First-principles data

MACE-MPA-0 (machine-learned potential) gives a neutral O-site vacancy (site 2 of 4) in orthorhombic Zr2HfSiO8 in Cmm2, #35 (relative to the pure elements, supercell of 24 atoms) a formation energy of 6.03 eV.

PBE gives neutral Li in an interstitial position in beta-silicon carbide (32-atom cell, Si-rich growth conditions) (remark: doubtful: it includes the strain energy of another functional's geometry) a formation energy of 2.38 eV.

PBEsol+D3(BJ) gives a neutral Ga-on-Lu antisite in L12 LuGa3 (32-atom cell, Lu-rich growth conditions) (remark: doubtful: it includes the strain energy of another functional's geometry) a formation energy of 3.86 eV.

r²SCAN+SOC gives a neutral Sb vacancy in Tl3SbS3 in R3m (28-atom cell, from the pure elements) (remark: doubtful: it includes the strain energy of another functional's geometry) a formation energy of 3.50 eV.

MACE-MPA-0 (machine-learned potential) predicts that a neutral O-site vacancy in spinel magnesium indium oxide (relative to the pure elements, supercell of 28 atoms) has a formation energy of 5.13 eV.

MACE-MPA-0 (machine-learned potential) gives a neutral native Hf interstitial in rhombohedral Hf2NP in R-3m, #166 (relative to the pure elements, supercell of 28 atoms) a formation energy of 6.08 eV.

PBEsol predicts that a neutral Fe-site vacancy in tetragonal lithium iron arsenide (LiFeAs) in P4/nmm, #129 (relative to the pure elements, supercell of 24 atoms) has a formation energy of 0.97 eV.

SevenNet-0 (machine-learned potential) gives a neutral Te-site vacancy (next to 3 Re) in rhombohedral MoRe3S4Te4 in R3m, #160 (relative to the pure elements, supercell of 24 atoms) a formation energy of 1.19 eV.

PBE gives a neutral O-site vacancy (next to 1 In and 2 Ta) in wolframite indium tantalate in P2/c, #13 (relative to the pure elements, supercell of 24 atoms) a formation energy of 4.18 eV.

MACE-MPA-0 (machine-learned potential) gives a neutral O-site vacancy (next to 1 Nb and 2 Ru) in orthorhombic RuNbO4 in Cmmm, #65 (relative to the pure elements, supercell of 24 atoms) a formation energy of 3.68 eV.

MACE-MPA-0 (machine-learned potential) predicts that a neutral O vacancy (site 3 of 4) in TiRu2IrO8 in Cmm2 (24-atom cell, from the pure elements) has a formation energy of 3.53 eV.

r2SCAN predicts that a neutral Ge-site vacancy (site 3 of 11) in triclinic Ge11Si in P1, #1 (24-atom cell, Si-rich growth conditions) (remark: doubtful: it includes the strain energy of another functional's geometry) has a formation energy of 3.20 eV.